Computed values

RPBE on rescaled r²SCAN geometries predicts that the O$_{\mathrm{i}}$ defect in Ta$_4$N$_5$ (space group I4/m, tetragonal) (under 1 bar each of H2O and H2, if no compound forms) (remark: not checked against measurements) has a base-10 logarithm of the solid solubility of oxygen at 100 °C in atoms per matrix atom of -49.5, a base-10 logarithm of the solid solubility of oxygen at 400 °C in atoms per matrix atom of -28.6 and a base-10 logarithm of the solid solubility of oxygen at 800 °C in atoms per matrix atom of -18.7.
r²SCAN+rVV10 on rescaled r²SCAN geometries predicts that the O$_{\mathrm{i}}$ defect in NbC (space group Fm$\bar{3}$m, cubic) (O takes a site of C and pushes that atom out, under 1 bar each of H2O and H2, if no compound forms) (remark: not checked against measurements; the defect's cell may have distorted, which slightly raises its energy) has a base-10 logarithm of the solid solubility of oxygen at 100 °C in atoms per matrix atom of -48.9, a base-10 logarithm of the solid solubility of oxygen at 400 °C in atoms per matrix atom of -27.3 and a base-10 logarithm of the solid solubility of oxygen at 800 °C in atoms per matrix atom of -17.1.